baddeleyite-type HfO2, lanthanum–lithium complex (La(Hf)–Li(i)), charge +2, spin 1, about C1 symmetry, nucleus: O with 3 Hf at 2.11 to 2.26 Å, 1 O at 2.22 Å and 1 Li at 2.26 Å, 2.22 Å from the atom with the most spin
functional: hybrid DFT (HSE06)
oxygen-17 hyperfine interaction tensor eigenvalue closest to zero: 1.55 MHz
intermediate-magnitude principal value of the ¹⁷O hyperfine tensor: 2.01 MHz
¹⁷O principal hyperfine coupling constant (largest in magnitude): -99.9 MHz
core correction A1c to the ¹⁷O Fermi-contact hyperfine coupling: 29.0 MHz

rutile GeO2 [P42/mnm], aluminum–gallium complex (Al(Ge)–Ga(Ge)), charge 0, spin 1, about Cs symmetry, nucleus: O with 3 Ge at 1.89 to 1.90 Å, 4.91 Å from the atom with the most spin, mean of 2 alike
functional: hybrid DFT (HSE06)
oxygen-17 hyperfine interaction tensor eigenvalue closest to zero: 0.64 MHz
intermediate-magnitude principal value of the ¹⁷O hyperfine tensor: 0.93 MHz
¹⁷O principal hyperfine coupling constant (largest in magnitude): -7.78 MHz
core correction A1c to the ¹⁷O Fermi-contact hyperfine coupling: 2.23 MHz

C-type Y2O3, zirconium–zirconium complex (Zr(Y)–Zr(Y)), charge -1, spin 1/2, on the Y site with 6 O at a mean 2.28 Å and the Y site with 6 O at a mean 2.28 Å, about C1 symmetry, nucleus: O with 1 Zr at 2.17 Å and 3 Y at 2.26 to 2.31 Å, 2.17 Å from the atom with the most spin
functional: hybrid DFT (HSE06)
oxygen-17 hyperfine interaction tensor eigenvalue closest to zero: -2.86 MHz
intermediate-magnitude principal value of the ¹⁷O hyperfine tensor: -3.02 MHz
¹⁷O principal hyperfine coupling constant (largest in magnitude): -13.7 MHz
core correction A1c to the ¹⁷O Fermi-contact hyperfine coupling: 1.86 MHz

beta-Ga2O3 [C2/m], Ca on Ga's site, charge 0, spin 1/2, on the Ga site with 6 O at a mean 2.00 Å, about C1 symmetry, nucleus: O with 3 Ga at 1.86 to 1.95 Å, 2.77 Å from the atom with the most spin
functional: hybrid DFT (HSE06)
oxygen-17 hyperfine interaction tensor eigenvalue closest to zero: -0.27 MHz
intermediate-magnitude principal value of the ¹⁷O hyperfine tensor: -0.55 MHz
¹⁷O principal hyperfine coupling constant (largest in magnitude): -21.5 MHz
core correction A1c to the ¹⁷O Fermi-contact hyperfine coupling: 5.59 MHz

alpha-Al2O3 [R-3c], Cl on O's site next to Zn on Al's site, charge +1, spin 1/2, about C1 symmetry, nucleus: O with 3 Al at 1.82 to 1.92 Å, 2.68 Å from the atom with the most spin
functional: hybrid DFT (HSE06)
oxygen-17 hyperfine interaction tensor eigenvalue closest to zero: 0.57 MHz
intermediate-magnitude principal value of the ¹⁷O hyperfine tensor: 0.64 MHz
¹⁷O principal hyperfine coupling constant (largest in magnitude): -13.2 MHz
core correction A1c to the ¹⁷O Fermi-contact hyperfine coupling: 3.54 MHz

HfZrO4 [Pc], W on Hf's site next to a vacancy of O, polar orthorhombic phase, Hf and Zr in alternate (001) planes, charge +1, spin 1/2, on the O site with 2 Hf and 2 Zr at a mean 2.19 Å, about C1 symmetry, nucleus: O with 1 W at 2.03 Å, 1 Zr at 2.11 Å and 1 Hf at 2.12 Å, 2.03 Å from the atom with the most spin
functional: hybrid DFT (HSE06)
oxygen-17 hyperfine interaction tensor eigenvalue closest to zero: -2.42 MHz
intermediate-magnitude principal value of the ¹⁷O hyperfine tensor: 6.18 MHz
¹⁷O principal hyperfine coupling constant (largest in magnitude): 7.50 MHz
core correction A1c to the ¹⁷O Fermi-contact hyperfine coupling: -0.29 MHz

hexagonal La2O3 [P-3m1], chromium substitutional on lanthanum (Cr(La)), charge -1, spin 2, about C1 symmetry, nucleus: O with 1 Cr at 2.00 Å and 3 La at 2.34 to 2.49 Å, 2.0 Å from the atom with the most spin, mean of 2 alike
functional: hybrid DFT (HSE06)
oxygen-17 hyperfine interaction tensor eigenvalue closest to zero: -0.58 MHz
intermediate-magnitude principal value of the ¹⁷O hyperfine tensor: 0.82 MHz
¹⁷O principal hyperfine coupling constant (largest in magnitude): 3.64 MHz
core correction A1c to the ¹⁷O Fermi-contact hyperfine coupling: 0.35 MHz

alpha-quartz SiO2 [P3221], aluminum–sodium complex (Al(Si)–Na(i)), charge +1, spin 1/2, about C1 symmetry, nucleus: O with 2 Si at 1.60 to 1.63 Å, 2.57 Å from the atom with the most spin
functional: hybrid DFT (HSE06)
remark: HSE06, which gave the structure, may spread the hole too far
oxygen-17 hyperfine interaction tensor eigenvalue closest to zero: 0.30 MHz
intermediate-magnitude principal value of the ¹⁷O hyperfine tensor: 0.40 MHz
¹⁷O principal hyperfine coupling constant (largest in magnitude): -32.8 MHz
core correction A1c to the ¹⁷O Fermi-contact hyperfine coupling: 8.98 MHz